Calculated properties

[r2SCAN] YNi4Cu8 (space group C2/m), neutral Ni-on-Cu antisite (14-fold site), 26-atom cell: N(E) within ~0.4 eV of E_F = 0.637 states/eV per atom
[TM] TiIrO4, (110) film, about 9 Å thick ({100} on the underlying tetragonal axes): N(E) within ~0.2 eV of E_F = 0.525 states/eV per atom
[SevenNet-0 (machine-learned potential)] monoclinic ordered Hf0.2Zr0.8C (space group C2/m), neutral O interstitial, 30-atom supercell, elemental reference states: defect formation energy = 0.03 eV
[PBEsol] trigonal AlNbCN (space group P3m1), neutral Al on the C site, 36-atom supercell, elemental reference states: defect formation energy = 3.76 eV
[r2SCAN] Pt2NiSi4 (space group R-3m), (11-20) surface, 3.8 Å film: WF = 5.00 eV
[PET-OMat-S (machine-learned potential)] orthorhombic ScAl4As3Se3 (space group Pmm2): speed of sound (shear waves, polycrystal) = 2.124 km s⁻¹, elastic-constant Debye temperature T_D = 238.6 K
[DD-r2SCANH] thortveitite-type Cd2V2O7: theoretical bandgap energy = 5.08 eV
[HSE06] TaV2 (space group P63/mmc), neutral V vacancy (6-fold site), 36-atom cell: N(E) within ~0.4 eV of E_F = 0.732 states/eV per atom
[optPBE-vdW] TiV2SnO (space group Cmcm) (remark: doubtful: it includes the strain energy of another functional's geometry): formation energy from the elements = -0.93 eV atom⁻¹
[LDA] Ir3Ni3GeSi5 (space group Pmm2): theoretical bandgap energy = 0.00 eV
[HSEsol] trigonal MgI2 (space group P3m1): electron band mass = 0.51 m0
[HSEsol] cubic CaRh3O4 (space group Pm-3n), O-site B, 1/16 substitution: N(E) within ~0.4 eV of E_F = 0.405 states/eV per atom
[HSE06] orthorhombic NbMoN2 (space group Pmma), neutral N monovacancy (next to 4 Mo and 2 Nb), 32-atom supercell, elemental reference states (remark: doubtful: it includes the strain energy of another functional's geometry): defect formation energy = 2.28 eV
[HSE06] tetragonal ZrTiPd (space group P4/mmm), neutral Zr monovacancy, 54-atom supercell, elemental reference states (remark: doubtful: it includes the strain energy of another functional's geometry): defect formation energy = 3.58 eV
[HISS] chalcopyrite MgSiP2 (space group I-42d), P-site Sb, 1/32 substitution: theoretical widest gap in the density of states around E_F = 2.111 eV, theoretical HOMO-LUMO gap = 2.111 eV [observed: undoped MgSiP2 (chalcopyrite, I-42d): band gap = 2.03 eV]
[HSE06] rhombohedral Ga2Al2N3P (space group R3m): theoretical bandgap energy = 0.00 eV
[PBEsol] tetragonal Hf3Zr2CN4 (space group I4mm), C-site P, 1/5 substitution: N(E) within ~0.4 eV of E_F = 0.275 states/eV per atom
[HSE06] cubic BaSnO3: theoretical widest gap in the density of states around E_F = 2.616 eV, theoretical HOMO-LUMO gap = 2.616 eV [observed: band gap = 3.1 eV (perovskite)]
[PBEsol] monoclinic Ni5Pt3Pd6Al2 (space group C2): formation energy from the elements = -0.29 eV atom⁻¹
[PBEsol] orthorhombic Y3WO7 (space group C2221), O-site Se (site 2 of 5), 1/28 substitution: N(E) within ~0.4 eV of E_F = 0.062 states/eV per atom
[PET-OMat-S (machine-learned potential)] triclinic Ba3Pt4Zn7 (space group P-1), neutral Zn on the Pt site (7-fold site), 28-atom supercell, elemental reference states: defect formation energy = 1.36 eV
[HISS] cubic RhAg7 (space group Fm-3m), Ag-site Zn (next to 12 Ag), with 3.57% zinc: N(E) within ~0.4 eV of E_F = 0.264 states/eV per atom
[PET-OMAD-S (machine-learned potential)] Nb3Te4 (space group P63/m), Bi substituting for Nb, 1 in 12: substitution energy E_sub = 2.36 eV
[HSE06] tetragonal Ti9NbZn2 (space group P4/mmm), neutral Ti monovacancy (site 1 of 4), 24-atom supercell, elemental reference states (remark: doubtful: it includes the strain energy of another functional's geometry): defect formation energy = 2.67 eV